Task: estimate the r2SCAN+rVV10 result for a random solid solution of Zn0.378Mg0.622Se (F-43m).
Answer: average first-neighbour Mg–Se interatomic distance 2.56 Å and average first-neighbour Zn–Se interatomic distance 2.46 Å

Task: estimate the r2SCAN meta-GGA result for a random solid solution of BaCr1.5Ru0.5As2 (I4/mmm).
Answer: average first-neighbour Ru–As interatomic distance 2.44 Å and average first-neighbour Cr–As interatomic distance 2.52 Å

Q: What does r2SCAN+U give for a random solid solution of BaCo0.75Ni0.25O3 (P63/mmc)?
A: The average first-neighbour Ni–O interatomic distance is 1.87 Å and the average first-neighbour Co–O interatomic distance is 1.88 Å.

Q: What does r2SCAN meta-GGA give for a random alloy of CuIn0.375B0.625S2 (I-42d)?
A: The average first-neighbour In–S interatomic distance is 2.44 Å and the average first-neighbour B–S interatomic distance is 1.98 Å.

Q: What does r2SCAN+rVV10 give for a random alloy of HgTe0.886S0.114 (F-43m)?
A: The average first-neighbour Hg–Te interatomic distance is 2.82 Å and the average first-neighbour Hg–S interatomic distance is 2.59 Å.

Task: estimate the r2SCAN meta-GGA result for a random solid solution of Ni21Sn2P4.333B1.667 (Fm-3m).
Answer: average first-neighbour Ni–P interatomic distance 2.19 Å and average first-neighbour Ni–B interatomic distance 2.09 Å

Q: What does r2SCAN+U give for a random solid solution of Ca0.375Gd0.625TiO3 (Pnma)?
A: The average first-neighbour Gd–O interatomic distance is 2.46 Å and the average first-neighbour Ca–O interatomic distance is 2.52 Å.

Task: estimate the r2SCAN+rVV10 result for a random solid solution of Zn0.375Cd0.625S (P63mc).
Answer: average first-neighbour Cd–S interatomic distance 2.52 Å and average first-neighbour Zn–S interatomic distance 2.35 Å

Q: What does r2SCAN+U give for a random solid solution of Cu0.25Ni0.75Nb2O6 (Pbcn)?
A: The average first-neighbour Ni–O interatomic distance is 2.07 Å and the average first-neighbour Cu–O interatomic distance is 2.07 Å.

Task: estimate the r2SCAN meta-GGA result for a random alloy of ZnSe0.964O0.036 (P63mc).
Answer: average first-neighbour Zn–Se interatomic distance 2.45 Å and average first-neighbour Zn–O interatomic distance 2.05 Å

Q: What does r2SCAN meta-GGA give for a random solid solution of Bi1.5Y0.5Ir2O7 (Fd-3m)?
A: The average first-neighbour Y–O interatomic distance is 2.39 Å and the average first-neighbour Bi–O interatomic distance is 2.45 Å.

Task: estimate the r2SCAN+U result for a random solid solution of Mg0.125Ni0.875WO4 (P2/c).
Answer: average first-neighbour Ni–O interatomic distance 2.07 Å and average first-neighbour Mg–O interatomic distance 2.08 Å

Q: What does r2SCAN meta-GGA give for a random alloy of Gd2Si0.125Ge0.875O5 (P21/c)?
A: The average first-neighbour Si–O interatomic distance is 1.64 Å and the average first-neighbour Ge–O interatomic distance is 1.76 Å.

Q: What does r2SCAN meta-GGA give for a random solid solution of Ti0.762Pb0.238O2 (P42/mnm)?
A: The average first-neighbour Pb–O interatomic distance is 2.14 Å and the average first-neighbour Ti–O interatomic distance is 1.98 Å.

Q: What does r2SCAN+rVV10 give for a random solid solution of Ca0.5In0.5Te (Fm-3m)?
A: The average first-neighbour In–Te interatomic distance is 3.14 Å and the average first-neighbour Ca–Te interatomic distance is 3.16 Å.

Task: estimate the r2SCAN+rVV10 result for a random solid solution of Sr0.257Pb0.743Te (Fm-3m).
Answer: average first-neighbour Pb–Te interatomic distance 3.26 Å and average first-neighbour Sr–Te interatomic distance 3.30 Å